DFT results

| Formula | Space group | Method | Result | experiment |
|---|---|---|---|---|
| LuInO<sub>3</sub> | No. 73 | HSE06 | calculated minimum direct energy gap 3.65 eV; calculated band gap in the presence of spin-orbit coupling 3.64 eV; density ρ 8.26 g/cc; ΔE vs. competing phases 35 meV per atom | LuInO3 (P63cm): density = 8.3 g/cm³ |
| Cs2Te2 | Pbam | HSE06 | calculated minimum direct energy gap 1.92 eV; calculated band gap in the presence of spin-orbit coupling 1.74 eV | - |
| La2Hf2O7 | Cmc21 | HSE06 | calculated minimum direct energy gap 5.71 eV; density ρ 7.70 g/cc; ΔE vs. competing phases 67 meV per atom | La2Hf2O7 (pyrochlore, Fd-3m): density = 7.84 g/cm³ |
| NaGaP | No. 12 | HSE06 | calculated minimum direct energy gap 1.37 eV; calculated band gap in the presence of spin-orbit coupling 1.03 eV; density ρ 3.18 g/cc; ΔE vs. competing phases -11 meV per atom | - |
| Bi2O2S | Pnnm | HSE06 | calculated minimum direct energy gap 2.10 eV; calculated band gap in the presence of spin-orbit coupling 1.28 eV; density ρ 8.95 g/cc | - |
| CdSb<sub>4</sub>Te<sub>7</sub> | No. 164 | HSE06 | calculated minimum direct energy gap 0.31 eV; calculated band gap in the presence of spin-orbit coupling 0.07 eV | - |
| ordered Ba<sub>0.5</sub>Ca<sub>0.5</sub>TiO<sub>3</sub> | No. 38 | HSE06 | calculated minimum direct energy gap 4.43 eV; calculated band gap in the presence of spin-orbit coupling 3.67 eV | - |
| Ra<sub>3</sub>Zr<sub>2</sub>O<sub>7</sub> | No. 139 | HSE06 | calculated minimum direct energy gap 4.81 eV; calculated band gap in the presence of spin-orbit coupling 4.64 eV | - |
| Cs<sub>2</sub>PdC<sub>2</sub> | No. 164 | HSE06 | calculated minimum direct energy gap 2.61 eV; calculated band gap in the presence of spin-orbit coupling 2.49 eV | - |
| LiBaYO3 | Cmcm | HSE06 | calculated minimum direct energy gap 4.76 eV | - |
| Mg<sub>6</sub>ZrS<sub>8</sub> | No. 225 | HSE06 | calculated minimum direct energy gap 3.04 eV | - |
| Cu2ZnO4 | I41/amd | HSE06 | calculated minimum direct energy gap 2.39 eV | - |